DFT results

crystal & case & functional & remark & density of states at the Fermi level in cation plane 1 [per eV per cation] & density of states at the Fermi level in cation plane 2 [per eV per cation] & density of states at the Fermi level in cation plane 3 [per eV per cation] & density of states at the Fermi level in cation plane 4 [per eV per cation] & density of states at the Fermi level in cation plane 5 [per eV per cation] & density of states at the Fermi level in cation plane 6 [per eV per cation] \\
\hline
a shorted capacitor of wurtzite Al0.67Sc0.33N (0001) between Al(111) electrodes & 8 cation planes thick, ordered alloy with zigzag chains of the rarer cation, fcc Al strained to fit the film, abrupt single-domain model, with 1/3 N removed for each outermost cation at its top interface, polarized away from the top interface, planes counted from the interface that the polarization points away from & r²SCAN+rVV10 & not checked against measurements & 0.059 & 0.0073 & 0.0010 & 0.00019 & 0.00019 & 0.00094 \\
a shorted capacitor of polar (Pca21) Hf0.5Zr0.5O2 (111) between Cu(111) electrodes & 6 cation planes thick, ordered alloy, fcc Cu strained to fit the film, abrupt single-domain model, polarization counted from cubic fluorite, planes counted from the interface that the polarization points away from & r²SCAN+rVV10 & not checked against measurements; the electrode is strained by up to 5.7% & 0.032 & 0.0018 & 0.00011 & 0.00026 & 0.0042 & 0.086 \\
a shorted capacitor of polar (Pca21) Hf0.5Zr0.5O2 (001) between N-ended NbN(111) electrodes & 8 cation planes thick, ordered alloy, rock-salt NbN strained to fit the film, abrupt single-domain model, polarization counted from cubic fluorite, planes counted from the interface that the polarization points away from & r²SCAN+rVV10 & not checked against measurements; an electrode reconstructed & 0.0023 & 9.2e-05 & 6.1e-06 & 1.7e-06 & 1.4e-05 & 0.00015 \\
tetragonal BaTiO3(001) film (space group P4mm) between two short-circuited SrO-terminated SrRuO3(001) electrodes & 17 cation planes thick, ending in TiO2, cubic perovskite SrRuO3 strained to fit the film, abrupt single-domain model, with Al in place of all the outermost cations at its top interface, polarized toward the top interface, reached by spontaneous reversal from the opposite polarity, planes counted from the interface that the polarization points away from & r²SCAN+rVV10 & not checked against measurements & 0.027 & 0.0012 & 0.00063 & 2.1e-05 & 1.8e-05 & 5.3e-07 \\
short-circuited Mo(111)/Pca2_1-Hf0.5Zr0.5O2(001)/Mo(111) heterostructure & 8 cation planes thick, ordered alloy, bcc Mo strained to fit the film, abrupt single-domain model, polarization counted from cubic fluorite, planes counted from the interface that the polarization points away from & r²SCAN+rVV10 & not checked against measurements; the electrode is strained by up to 6.3%; an electrode reconstructed & 0.065 & 0.0032 & 0.00018 & 1.9e-05 & 5.3e-05 & 0.00084 \\
a shorted capacitor of wurtzite GaN (0001) between MoSi2(110) electrodes & 8 cation planes thick, tetragonal MoSi2 strained to fit the film, single domain, planes counted from the interface that the polarization points away from & r²SCAN+rVV10 & not checked against measurements; the electrode is strained by up to 5.8%; an electrode reconstructed; an interface reacted & 0.015 & 0.0014 & 0.00025 & 0.00016 & 0.00056 & 0.0039 \\
short-circuited Ru(0001)/Pca2_1-Hf0.5Zr0.5O2(111)/Ru(0001) heterostructure & 6 cation planes thick, ordered alloy, hcp Ru strained to fit the film, abrupt single-domain model, polarization counted from cubic fluorite, with Y in place of all the outermost cations and 1/2 O removed for each outermost cation at its top interface, polarized toward the top interface, planes counted from the interface that the polarization points away from & r²SCAN+rVV10 & not checked against measurements & 0.088 & 0.0052 & 0.00025 & 0.00017 & 0.0029 & 0.095 \\
W(110)/w-AlN(0001)/W(110) capacitor in short circuit & 12 cation planes thick, bcc W strained to fit the film, abrupt single-domain model, planes counted from the interface that the polarization points away from & r²SCAN+rVV10 & not checked against measurements & 0.011 & 0.00092 & 9.8e-05 & 9.8e-06 & 9.5e-07 & 1.7e-07 \\
Al(111)/w-AlN(0001)/Al(111) capacitor in short circuit & 10 cation planes thick, fcc Al strained to fit the film, abrupt single-domain model, planes counted from the interface that the polarization points away from & r²SCAN+rVV10 & not checked against measurements; an electrode reconstructed & 0.0036 & 0.00034 & 3.3e-05 & 3.4e-06 & 7.9e-07 & 2.9e-06 \\
short-circuited HfN(111)/wz-AlN(0001)/HfN(111) heterostructure with each electrode terminated by its Hf plane & 8 cation planes thick, rock-salt HfN strained to fit the film, abrupt single-domain model, planes counted from the interface that the polarization points away from & r²SCAN+rVV10 & not checked against measurements & 0.012 & 0.0012 & 8.5e-05 & 1.4e-05 & 5.3e-05 & 0.00050 \\
MFM capacitor at 0 V (ferroelectric: tetragonal P4mm PbTiO3 (001), both electrodes: Pt (001)) & 17 cation planes thick, ending in PbO, at -1% biaxial strain, fcc Pt strained to fit the film, abrupt single-domain model, planes counted from the interface that the polarization points away from & r²SCAN+rVV10 & not checked against measurements & 0.14 & 0.032 & 0.0047 & 0.0010 & 0.00013 & 3e-05 \\
a shorted capacitor of polar (Pca21) Hf0.5Zr0.5O2 (001) between Ti-ended TiN(111) electrodes & 8 cation planes thick, ordered alloy, rock-salt TiN strained to fit the film, abrupt single-domain model, polarization counted from cubic fluorite, polarized from bottom to top, with one O vacancy between cation planes 1 and 2 from the bottom, on a site that is fourfold in the bulk, one per 79 Å², neutral cell, planes counted from the interface that the polarization points away from & r²SCAN+rVV10 & not checked against measurements; the film became distorted at an interface & 0.23 & 0.022 & 0.0027 & 0.00041 & 0.0013 & 0.016 \\
a shorted capacitor of tetragonal (P4mm) PbTiO3 (001) between Rh-ended RhAl(001) electrodes & 16 cation planes thick, ending in TiO2 below and PbO above, CsCl-type RhAl strained to fit the film, abrupt single-domain model, polarized away from the top interface, planes counted from the interface that the polarization points away from & r²SCAN+rVV10 & not checked against measurements; the electrode is strained by up to 7.8% & 0.23 & 0.080 & 0.011 & 0.0036 & 0.00047 & 0.00020 \\
a shorted capacitor of polar (Pca21) Hf0.5Zr0.5O2 (001) between NiO2-ended LaNiO3(001) electrodes & 8 cation planes thick, ordered alloy, cubic perovskite LaNiO3 strained to fit the film, abrupt single-domain model, polarization counted from cubic fluorite, planes counted from the interface that the polarization points away from & r²SCAN+rVV10 & not checked against measurements; the electrode is strained by up to 6.2%; an electrode reconstructed & 0.017 & 0.0082 & 0.0048 & 0.0013 & 0.00067 & 0.00056 \\
a shorted capacitor of tetragonal (P4mm) BaTiO3 (001) between Rh(001) electrodes & 17 cation planes thick, ending in TiO2, fcc Rh strained to fit the film, abrupt single-domain model, planes counted from the interface that the polarization points away from & r²SCAN+rVV10 & not checked against measurements & 0.14 & 0.0064 & 0.011 & 0.00019 & 0.0014 & 2.6e-05 \\
short-circuited TiN(111)/wz-Al0.67Sc0.33N(0001)/TiN(111) heterostructure with each electrode terminated by its Ti plane & 12 cation planes thick, ordered alloy with zigzag chains of the rarer cation, rock-salt TiN strained to fit the film, abrupt single-domain model, planes counted from the interface that the polarization points away from & r²SCAN+rVV10 & not checked against measurements; the electrode is strained by up to 5.6% & 0.056 & 0.0075 & 0.00079 & 8.5e-05 & 1.4e-05 & 2.6e-06 \\
a shorted capacitor of polar (Pca21) Hf0.5Zr0.5O2 (001) between W(110) electrodes & 8 cation planes thick, ordered alloy, bcc W strained to fit the film, abrupt single-domain model, polarization counted from cubic fluorite, planes counted from the interface that the polarization points away from & r²SCAN+rVV10 & not checked against measurements & 0.10 & 0.0052 & 0.00027 & 2.1e-05 & 5.2e-05 & 0.00062 \\
thin-film Al0.67Sc0.33N(0001) capacitor (wurtzite phase, NbO2-terminated SrNbO3(001) electrodes, short-circuited) & 8 cation planes thick, ordered alloy with zigzag chains of the rarer cation, cubic perovskite SrNbO3 strained to fit the film, abrupt single-domain model, polarity named as it started, planes counted from the interface that the polarization points away from & r²SCAN+rVV10 & not checked against measurements; the film didn't stay uniform, so its phase and any polarization are only the starting ones & 0.015 & 0.00091 & 9.6e-05 & 3.6e-05 & 0.00011 & 0.00075 \\
Al(111)/w-Ga0.67Sc0.33N(0001)/Al(111) capacitor in short circuit & 8 cation planes thick, ordered alloy with zigzag chains of the rarer cation, fcc Al strained to fit the film, single domain, planes counted from the interface that the polarization points away from & r²SCAN+rVV10 & not checked against measurements; an electrode reconstructed; an interface reacted & 0.26 & 0.024 & 0.0020 & 0.00034 & 0.00021 & 0.0018 \\